Computed values

Within scalar-relativistic r2SCAN, a free pair of neutral hydrogen and tellurium atoms (lowest electronic state found, spin-unrestricted) is found to have a S² expectation value at an internuclear distance of 0.05 Å of 0.76, a S² expectation value at an internuclear distance of 0.07 Å of 0.76, a S² expectation value at an internuclear distance of 0.1 Å of 0.76, a S² expectation value at an internuclear distance of 0.125 Å of 0.76, a S² expectation value at an internuclear distance of 0.15 Å of 0.76 and a S² expectation value at an internuclear distance of 0.2 Å of 0.76.
the gas-phase dissociative electron attachment e⁻ + W(vinyl)F5 → W(vinyl)F4⁻ (rearranged) + F was studied in ωB97M-V//ωB97X-D3(BJ) (remark: not checked against measurements; a ground state's spin is unsure), where its 0 K thermochemical limit for the reaction equals 1.88 eV.
Within HSE06 (partly with r2SCAN force constants) + T-matrix and Boltzmann transport, a Te dopant on a C site (TeC) in zincblende SiC (charge +1, 1 unpaired electron, no free-carrier scattering, 1e20 defects/cm³) (remark: the same calculation in r2SCAN missed its lab check on dopants that give free carriers; the defect's scattering is probably a little low; leaves out scattering by the defect's spin or reorientation; may not be converged in the phonon mesh) is found to have a κ<sub>L</sub> reduction at room temperature of 66 % and a defect contribution to the thermal resistivity at room temperature of 3.7 m K/kW.
wurtzite-type AlN with magnesium substituted on 16.7% and titanium on 16.7% of the cation sites ((0001) film at 0% biaxial strain, one quasi-random Al32Mg8Ti8N48 cell) was studied in LDA (remark: not checked against measurements), where its open-circuit longitudinal sound velocity along the c axis equals 9.12 km s⁻¹.
Within HSE, P on Si's site next to interstitial H in β-Si3N4 (P63/m) (charge -1, spin 1/2, about C1 symmetry, nucleus: N with 2 Si at 1.65 to 1.66 Å, 2.51 Å from the atom with the most spin) (remark: this charge is never the stable one) is found to have a ¹⁴N isotropic hyperfine coupling constant of 29.6 MHz, a ¹⁴N anisotropic hyperfine constant b (A∥ = a + 2b) of 4.36 MHz, a ¹⁴N nuclear quadrupole coupling constant of -1.24 MHz, a quadrupole asymmetry parameter of 0.61, a N↑ − N↓ in the atom's Voronoi cell of 0.097 electrons and a site-projected net spin of s character (PAW sphere) of 0.010 electrons.
Within r2SCAN+rVV10, a free-standing (011) film of 8 cation layers cut from polar orthorhombic (Pca21) HfO2 (polar axis c, with 4 H2O taken up on each face and 1 × (H⁺ taken off on the positive face and H⁺ added on the negative face) per 37 Å² cell) (remark: not checked against measurements; some molecules are loosely bound and turn easily; sensitive to the arrangement of H; the k-mesh can miss a band edge) is found to have an EA (bulk band edge, positive polar face) of 2.11 eV and a bulk-referenced electron affinity (negative polarization face) of 0.53 eV.
the decomposition of surface-bound CH<sub>3</sub>N(CH)CH<sub>2</sub> to surface-bound CH<sub>3</sub>N(C)CH<sub>2</sub> and hydrogen adatom on Ir(111) was studied in harmonic transition-state theory on RPBE//rev-vdW-DF2, where its log10 of the forward rate constant in s⁻¹ at 200 °C equals 6.5, its log10 of the forward rate constant in s⁻¹ at 300 °C equals 7.8, its log10 of the forward rate constant in s⁻¹ at 400 °C equals 8.6 and its log10 of the backward rate constant in site⁻¹ s⁻¹ at 300 °C and unit coverages equals 6.8.
Within HSE06 on r2SCAN geometries, a Zn atom (bonded to 4 O; to 5 O without the defect; 2.59 Å from the defect) at an O vacancy holding one H (charge +1; as H on metal; the missing O was bonded to 1 In and 3 Zn; nearest metals Zn at 1.8 Å, Zn at 2.0 Å, In at 2.2 Å, Zn at 2.6 Å and Ga at 3.3 Å) in amorphous InGaZnO<sub>4</sub> (a-InGaZnO<sub>4</sub>) (remark: such values missed their lab check; a learned potential made the glass; the sign means little, as η is near 1) is found to have a C_Q(⁶⁷Zn) of -24.9 MHz.
the reaction Rh(PF3)* → Rh* + PF3* on Si-terminated MnP-type RhSi(011) (axes b < a < c) was studied in harmonic transition-state theory on RPBE//rev-vdW-DF2, where its log10 of the forward rate constant in s⁻¹ at 200 °C equals -5.0, its log10 of the forward rate constant in s⁻¹ at 300 °C equals -2.0, its log10 of the forward rate constant in s⁻¹ at 400 °C equals 0.2 and its log10 of the backward rate constant in site⁻¹ s⁻¹ at 300 °C and unit coverages equals 4.6.
the reaction Ru(CH2CHCHCH2)(PhEt)* + O* → Ru(CH2CHCHCH2)* + cyclo[C(CH2CH3)CH(O)CHCHCHCH]* on Ru(10-15) (PhEt: ethylbenzene) was studied in harmonic transition-state theory on rev-vdW-DF2 (remark: this method missed its lab check on barriers; the path may rise further; a much lower path may exist; only an estimate, as no saddle converged), where its base-10 logarithm of the per-site forward rate constant in s⁻¹ at 200 °C and unit coverages equals -23.1, its base-10 logarithm of the per-site forward rate constant in s⁻¹ at 300 °C and unit coverages equals -17.4, its base-10 logarithm of the per-site forward rate constant in s⁻¹ at 400 °C and unit coverages equals -13.3 and its log10 of the backward rate constant in site⁻¹ s⁻¹ at 300 °C and unit coverages equals -16.6.
Within ωB97X-D3(BJ), gaseous Sn(vinyl)3⁺ (singlet, cation of: trivinyltin) is found to have a charge on the Sn atom from Hirshfeld population analysis (HPA) of 0.77 e and a Hirshfeld charge on each vinyl ligand of 0.08 e.
Within rev-vdW-DF2, Ni(iPr-dad) adsorbed on Al/Ni-terminated NiAl(110) (iPr-dad: 1,4-diisopropyl-1,4-diazabutadiene) (remark: this method missed its lab check) is found to have a formation energy ΔE<sub>f</sub> with respect to solid nickel and gaseous CH<sub>4</sub>, NH<sub>3</sub> and H<sub>2</sub> of 6.85 eV.
the Cu/Ti/Cu via interface, fcc Cu(111) on both sides, with 2 atomic planes of hcp Ti(0001) (listed from the bottom up, matched at 4:3:4 surface cells, strained by up to 0.4%, each crystal's close-packed rows turned from the last one's by 30° then 30°, the two leads twinned) was studied in LAK + Landauer transport (remark: the same calculation in r2SCAN missed its lab check on sharp joins of pure metals; an idealized interface; a lower structure may exist), where its areal resistance equals 3.81 fΩ m², its mean reflection coefficient for electrons equals 81.0 % and its area-normalized Landauer conductance equals 0.2127 ×10¹⁵ S/m².
removal of one neutral chlorine atom from gaseous ScCl<sub>3</sub>⁻ to leave ScCl<sub>2</sub>⁻ was studied in ωB97M-V//ωB97X-D3(BJ) (remark: not checked against measurements), where its dissociation energy D_0 equals 5.45 eV.
Within LAK on r2SCAN geometries, an H atom (neighbours Zn at 1.74 Å (which has 4 O), Zn at 1.76 Å (4 O); nearest O at 2.30 and 2.36 Å) with the most spin in its sphere at interstitial H (charge 0; as H on metal; nearest metals Zn at 1.7 Å, Zn at 1.8 Å, In at 3.0 Å, In at 3.1 Å and Zn at 3.2 Å) in In-Zn-O in the amorphous phase (In:Zn at. ratio 1:1) (remark: a learned potential made the glass; the structure isn't a minimum in HSE06; this form is never the stable one in HSE06) is found to have an isotropic hyperfine coupling a<sub>iso</sub>(¹H) of 674 MHz, a ¹H HFCC (smallest-magnitude principal component) of 672 MHz, a principal hyperfine parameter A<sub>ii</sub> of ¹H (second largest in magnitude) of 675 MHz and a ¹H HFCC (largest-magnitude principal component) of 676 MHz.
Within r2SCAN on HSE06 geometries, a Ge dopant on a Si site next to a C dopant on a Si site (GeSi–CSi) in α-quartz SiO<sub>2</sub> (charge +1, spin 1/2, about C1 symmetry, nucleus: Si with 4 O at 1.61 Å, 4.12 Å from the atom with the most spin) is found to have a N↑ − N↓ in the atom's Voronoi cell of 0.000 electrons.